Q: What does PBE0-D3(BJ) on r2SCAN+rVV10 geometries give for the reaction In-O + H2O → In-OH + H-O of one molecule with one In-O bond in In2O3 with an amorphous structure (at one representative 2.19 Å In–O bond, attacked In coordinated by 6 O, leaving O by 4 In at 98°, 106° and 108° to that bond) (remark: a learned potential made the glass)?
A: The calculated Γ-point band gap of the cell before the molecule is introduced is 2.93 eV.

Q: What does PBE0-D3(BJ) on r2SCAN+rVV10 geometries give for the reaction Si-O + H2O → Si-OH + H-O of one molecule with one Si-O bond in porous OSG (SiCOH) with CH3/Si = 2/3 (Si27C18O45H54 cell) (cleavage of one 1.63 Å bond chosen for a low-lying product, between an attacked Si bonded to 3 O and 1 C and a leaving O bridging 2 Si at an angle of 160°) (remark: the glass is a bond-switching model)?
A: The calculated Γ-point band gap of the cell before the molecule is introduced is 7.82 eV, the calculated supercell band gap at Γ with the unreacted molecule nearby is 7.84 eV, the calculated transition-state band gap at Γ is 7.29 eV and the calculated E_g(Γ) of the product cell is 7.78 eV.

Q: What does PBE0-D3(BJ) on r2SCAN+rVV10 geometries give for the reaction Si-N + HF → Si-F + H-N of one molecule with one Si-N bond in hydrogenated amorphous silicon carbonitride (a-SiCN:H, 39 at.% H, Si36N22C28H54 cell) (one site chosen for a low-lying TS, bond length 1.76 Å, attacked Si neighbors: 1 H + 1 N + 2 C, leaving N neighbors: 3 Si, angles to the bond: 106°, 117°) (remark: the glass is a bond-switching model)?
A: The calculated Γ-point band gap of the cell before the molecule is introduced is 5.49 eV, the calculated supercell band gap at Γ with the unreacted molecule nearby is 5.54 eV and the calculated E_g(Γ) of the product cell is 5.60 eV.

Task: estimate the PBE0-D3(BJ) on r2SCAN+rVV10 geometries result for the reaction Mg-O + HF → Mg-F + H-O of one molecule with one Mg-O bond in amorphous MgSiO3 (at one 2.35 Å bond picked as typical, with the attacked Mg bonded to 6 O, and the leaving O to 1 Si and 3 Mg at angles of 79°, 113° and 126° to the bond) (remark: a learned potential made the glass).
Answer: calculated Γ-point band gap of the cell before the molecule is introduced 6.43 eV